Crystal & Symmetry & Method & Remark & Heat of formation [eV/atom] \\
\hline
FeCa₂O₃Br & P4/nmm, tetragonal & DFT-r2SCAN & not the ground state; doubtful: it includes the strain energy of another functional's geometry & -2.50 \\
FeMnCs₂C₆N₆ & Fm-3m, cubic & DFT-PBEsol & - & -0.19 \\
PtMn₃ & P-4m2, tetragonal & MACE-MPA-0 (machine-learned potential) & doubtful & -0.20 \\
CoPt₄Mo₃ & Cmm2, orthorhombic & DFT-PBEsol & - & -0.16 \\